1. monoclinic ZrO2(-111), bare, reaction Sn(NMe2)4 → Sn(NMe2)3* + NMe2* (dissociative adsorption), simulation box cross-sectional area: 1.33 nm2: r2SCAN+rVV10 (remark: this method missed its lab check on barriers) activation energy E_a measured from the adsorbed state 0.37 eV, TS energy relative to isolated reactants -2.93 eV, energy barrier in the reverse direction 0.01 eV, effective barrier (largest climb from any state to a later one along the reaction path) 0.37 eV
2. H-terminated diamond(100)-(2×1), one H per dimer atom, etch step (*C)2(*CH)CH + NF2(g) → (*C)2(*CH)C• + NHF2(g) (NF2• taking H), simulation box with 1.01 nm² in-plane area: rev-vdW-DF2//r2SCAN+rVV10 (remark: r2SCAN+rVV10 missed its lab check on barriers; semilocal DFT tends to lower or remove radicals' barriers) E_a (from the adsorbed state) 0.89 eV, TS energy relative to isolated reactants 0.78 eV, ΔE_overall (maximum of later-state minus earlier-state energy, incl. desorption) 1.43 eV
3. Ge(111) terminated by one H atom per outermost Ge atom, reaction Ge-H* + ZnEt2 → Ge-ZnEt* + C2H6 (ligand exchange on a hydrogen-ended surface), slab model with a 1.25 nm² lateral cell: ωB97M-V//r2SCAN+rVV10 (remark: not checked against measurements) E_a from the adsorbed state 1.39 eV, E_TS relative to separated reactants 0.94 eV, reverse activation energy from the adsorbed products 2.42 eV, ΔE‡_overall, largest rise from any state to a subsequent one, desorption step included 1.39 eV
4. hydrogen-terminated silicon (110) with one Si-H bond per top-layer atom, etch step (*Si)(*SiH)SiF2 + F2(g) → (*Si)SiF3 + *SiHF (F2 breaking the Si-Si chain bond; once the site has reacted with 1 HF), simulation box with 1.25 nm² in-plane area: r2SCAN+rVV10 (remark: this method missed its lab check on barriers; a lower path may exist; for an etchant aimed at that atom, though a free one may go elsewhere; no saddle was found) barrier height above the first point on the reaction path 0.00 eV
5. amorphous SiO2 with a free OH density of 1.4 nm⁻², etch step (*O)2SiF2 + HF(g) + H2O(g) → (*O)SiF3 + *OH + H2O(g) (HF breaking the Si-O back bond, with H2O as the proton's relay; once the site has reacted with 1 HF), attack on the 1.60 Å bond of the Si with pre-reaction bonds to F (1.58, 1.58 Å) and O (1.59, 1.60 Å), in a cell of 1.45 nm²: HSE06-D3(BJ)//r2SCAN+rVV10 with a ωB97M-V cluster correction (remark: r2SCAN+rVV10 missed its lab check on barriers; a higher saddle may lie on the way; one patch of a glass that a learned potential made; one site of one small amorphous model; the saddle covers only a later part of the step; the saddle may be that of another motion; the surface is metastable, as it has a lower form) E_a (from the adsorbed state) 0.40 eV, TS energy relative to isolated reactants -0.70 eV
6. clean bixbyite In2O3(111), ligand transfer O* + SOF2 → O-SOF* + F*, which hands F to a top In atom (originally bonded to 5 O), periodic surface cell, 1.78 nm² in area: RPBE//r2SCAN+rVV10 (remark: not checked against measurements; a higher saddle may lie on the way; a ligand has nearly transferred in the adsorbed state) E_a from the adsorbed state 0.71 eV, overall activation energy, taken as the largest climb from any state to a later one 0.95 eV
7. H-covered 3C-SiC(001)-2×1, reaction SiHCl(g) + H* → SiH2Cl* (insertion in a surface bond) at a surface Si atom, 1.52 nm² cell: rev-vdW-DF2//r2SCAN+rVV10 (remark: not checked against measurements) E_a from the adsorbed state 0.17 eV, E_TS relative to separated reactants -0.48 eV, reverse barrier height E_b,rev 1.48 eV
8. fluorinated wurtzite ZnO(10-10) with 11.9 F/nm², ligand transfer F* + CH3OH → OCH3* + HF, which hands OCH3 to a top Zn atom (originally bonded to 4 F and 1 O), periodic surface cell, 1.34 nm² in area: RPBE//r2SCAN+rVV10 (remark: r2SCAN+rVV10 missed its lab check on barriers; a higher saddle may lie on the way; the surface is metastable, as it has a lower form) E_a from the adsorbed state 0.26 eV, transition state energy with respect to the separated reactants 0.28 eV, reverse activation energy from the adsorbed products 0.05 eV, max_(i<j) (E_j − E_i) along the reaction path, including desorption 0.28 eV
9. hydroxylated alpha-Al2O3 (0001) surface with 15.3 bridging OH groups per square nanometre, reaction O-H* + O-BCl2* → (O)2BCl* + HCl (later ligand exchange; following O-H* + BCl3 → O-BCl2* + HCl; the grafted B is bonded to one O of the surface), slab model with a 1.37 nm² lateral cell: RPBE//r2SCAN+rVV10 (remark: r2SCAN+rVV10 missed its lab check on barriers) activation energy (largest minimum-to-saddle rise) 0.57 eV, reverse reaction barrier, largest minimum-to-saddle-point rise 1.02 eV
10. clean c(4×4)α-reconstructed GaAs(001) surface, reaction PH2C(CH3)3(g) → PHC(CH3)3* + H* (dissociative adsorption; PHC(CH3)3 goes to the Ga atom and H to the As atom) at the two atoms of one dimer (bare Ga and bare As), at the center dimer of a dimer block, 1.28 nm² supercell: HSE06-D3(BJ)//r2SCAN+rVV10 (remark: r2SCAN+rVV10 missed its lab check on barriers) E_a from the adsorbed state 1.58 eV, E_TS relative to separated reactants 0.05 eV, reverse barrier height E_b,rev 0.92 eV
11. HfF4 surface with (100) orientation, ligand transfer F* + AlCl(CH3)2 → Cl* + AlF(CH3)2, which hands Cl to a top Hf atom (originally bonded to 6 F; already with 1 Cl in place of as many F), periodic surface cell, 1.52 nm² in area: ωB97M-V//r2SCAN+rVV10 (remark: r2SCAN+rVV10 missed its lab check on barriers; a higher saddle may lie on the way; a lower path may exist; the saddle may be that of another motion) E_a from the adsorbed state 0.78 eV, transition state energy with respect to the separated reactants -1.07 eV, reverse activation energy from the adsorbed products 0.33 eV, max_(i<j) (E_j − E_i) along the reaction path, including desorption 2.11 eV
12. NH2/NH-terminated a-Si3N4 (4.3 NH2 nm⁻², 4.3 NH nm⁻²), etch step (*N)3SiF + HCl(g) → (*N)2SiClF + *NH (HCl breaking the Si-N back bond), reacting Si: initial d(Si-F) = 1.61 Å, d(Si-N) = 1.74, 1.74, 1.75 Å, 1.74 Å bond broken, 1.16 nm² supercell: HSE06-D3(BJ)//r2SCAN+rVV10 (remark: r2SCAN+rVV10 missed its lab check on barriers; a higher saddle may lie on the way; a proton is already shared or passed in the adsorbed state; its edge-sharing tetrahedra may be unusually reactive; one patch of a glass that a learned potential made; one site of one small amorphous model; the saddle covers only a later part of the step; the surface is metastable, as it has a lower form) E_a (from the adsorbed state) 2.37 eV